{"compound": "chalcopyrite CdSiAs2", "method": "B3LYP+SOC", "minimum optical phonon frequency ω_min at the Γ point (imaginary modes negative) [cm-1]": 56.38}
{"compound": "LaScO3", "space_group": "P-6m2", "method": "r²SCAN", "remark": "without LO-TO splitting", "highest-frequency Γ mode without LO–TO splitting [cm-1]": 656}
{"compound": "InAl3N2As2", "space_group": "P3m1", "method": "r²SCAN", "density of states N(E) averaged over approximately E_F ± 0.2 eV [states/eV per atom]": 0.053}
{"compound": "tantalum titanium vanadium nitride Ta3TiV2N6", "space_group": "P-6", "method": "HSE", "average volume per atom [A^3/atom]": 10}
{"compound": "SrBeAsH", "space_group": "P3m1", "method": "HSE", "m_e* [m_e]": 0.53}
{"compound": "MgYPt2 intermetallic", "space_group": "Fm-3m", "method": "LDA", "density of states N(E) averaged over approximately E_F ± 0.2 eV [states/eV per atom]": 0.476, "Fermi velocity averaged over the Fermi surface [10⁵ m/s]": 7.672, "G_VRH [GPa]": 22.30, "aggregate Young's modulus Y (VRH) [GPa]": 63.33, "elastic stiffness constant C11 [GPa]": 145.3, "elastic stiffness constant C12 [GPa]": 124.6}
{"compound": "rubidium yttrium tin bromide RbYSnBr6", "space_group": "P312", "method": "r²SCAN", "m_e* [m_e]": 1.65}
{"compound": "rubidium nitride RbN3", "space_group": "R-3m", "method": "PET-OMAD-S (machine-learned potential)", "minimum optical phonon frequency ω_min at the Γ point (imaginary modes negative) [cm-1]": 116.1}
{"compound": "cubic perovskite BaNbO3", "system": "under an applied pressure of 15 GPa", "method": "LDA", "B_0 [GPa]": 265}
{"compound": "CIN", "space_group": "R3m", "system": "under an applied pressure of 1 GPa", "method": "HSE06+D3", "average volume per atom [A^3/atom]": 25}
{"compound": "Ti4C2SnP", "space_group": "P-6m2", "method": "r²SCAN", "average volume per atom [A^3/atom]": 14}
{"compound": "HfPtS3Se", "space_group": "Cm", "method": "r²SCAN", "remark": "doubtful", "hole effective mass m_h* harmonically averaged over directions [m_e]": 0.472}
{"compound": "Pt4AgTi4Cu", "space_group": "Pmm2", "method": "GGA-PBEsol", "remark": "doubtful: the cell and its end members may not have kept one structure", "energy relative to the composition-weighted average of Pt4AgCu5 and Pt4AgTi5 in their Pmmm forms [meV/atom]": -37.83}
{"compound": "RbCdSbBr3Cl3", "space_group": "P1", "system": "-1.6% [100] uniaxial strain", "method": "GGA-PBEsol", "remark": "without LO-TO splitting", "highest-frequency Γ mode without LO–TO splitting [cm-1]": 228}
{"compound": "LiSrZrAu", "space_group": "F-43m", "method": "PET-MAD-S 1.6 (machine-learned potential)", "average volume per atom [A^3/atom]": 23}
{"compound": "CaYTeSe", "space_group": "Cm", "method": "LDA", "density of states N(E) averaged over approximately E_F ± 0.4 eV [states/eV per atom]": 0.415}